DFT results

* Sr2Ag2Ge [C2/c]: DFT-PBEsol formation energy -0.4 eV/atom
* Ag₅BaZn₂ [Immm]: N12 (remark: doubtful: it includes the strain energy of another functional's geometry) formation energy 0.0 eV/atom